Computed values

* a-InGaZnO4 at a low density of 5.24 g/cm³, O atom (bonded to 1 In and 2 Ga at 1.82 to 2.24 Å), defect-free quenched configuration #6: DFT-r2SCAN (remark: such values missed their lab check; a learned potential made the glass) nuclear quadrupole coupling constant C_Q of ¹⁷O 5.06 MHz, asymmetry parameter η of the electric field gradient tensor 0.65
* dissociative electron capture by PbO to give Pb + O⁻ in the gas phase: B2GP-PLYP-D3(BJ)//ωB97X-D3(BJ) (remark: not checked against measurements; an atom's spin-orbit lowering may be too small) reaction threshold energy from thermochemistry at 0 K 2.87 eV
* Os grown pseudomorphically on the clean (100) surface of cubic TaN: RPBE (remark: the same calculation in r2SCAN+rVV10 missed its lab check on wetting; depends on the slab's thickness, as the crystal is unstable; includes a change of the substrate itself; a form with a torn or sheared substrate is lower; a soft, vacancy-free slab, unlike the real crystal; the slab's layers can slide, which moves energies by 0.2 eV) ΔE_f (ML 2) per atom vs. unstrained bulk metal 0.47 eV
* first transition state in the aqueous cleavage of the Si-Si bond of SiH2(OH)-Si(OH)3 (a cluster model of silicon) by HF2⁻, 3 further explicit waters, etchant at 1 mol/L, associative path; at this point: Si-F forms and H transfer: B3LYP-D4/C-PCM silicon–silicon separation along the bond to the leaving group 2.352 angstrom, magnitude of the imaginary wavenumber 66 cm⁻¹, d(Si–F) of the forming bond 2.733 angstrom, angle θ between the incipient bond and the bond to the leaving group (LG) 74 degrees